Calculated properties

When a sheet of InAlCl6 (space group C2) (3 layers) is calculated with r2SCAN+D3(BJ), the CBM depth below vacuum is 3.79 eV.

We ran r2SCAN meta-GGA on Rb<sub>2</sub>AgCrCl<sub>6</sub> (space group No. 148) and found that its cell length a is 7.146 Å and its lattice parameter c is 17.44 Å.

We ran MGGAC on Zr<sub>3</sub>Ti<sub>3</sub>GeSi<sub>2</sub> (space group No. 189) and found that its DOS within ~0.2 eV of E<sub>F</sub> is 0.556 states/eV per atom.

When the (001) surface of K2NiF4-type K2CoF4 (space group I4/mmm) (13.0 Å film) is calculated with DFT (PBEsol), the surface energy σ is 0.19 J/m².

We ran DFT (PBEsol) on a neutral missing Ca atom (v<sub>Ca</sub>) in CaRh<sub>2</sub>B<sub>2</sub> (space group No. 70) (30-atom cell) and found that its DOS within ~0.4 eV of E<sub>F</sub> is 0.219 states/eV per atom.

When a neutral missing Ir atom (v<sub>Ir</sub>) in Fr<sub>4</sub>IrO<sub>4</sub> (space group No. 12) (36-atom cell, from the pure elements) is calculated with r2SCAN meta-GGA (remark: not the ground state; doubtful), the energy of formation is 6.25 eV.

When a film with its surfaces parallel to the (010) planes of Sc<sub>5</sub>HfZn<sub>6</sub> (about 14 Å thick ({110} on the underlying cubic axes)) is calculated with DFT (PBEsol), the DOS within ~0.2 eV of E<sub>F</sub> is 1.098 states/eV per atom.

We ran vdW-DF3-opt1 on a film with its surfaces parallel to the (100) planes of MgRh<sub>2</sub>Zn<sub>2</sub> (about 14 Å thick (on the ordered crystal's own axes), with Al for the outermost Zn) and found that its work function Φ is 4.42 eV.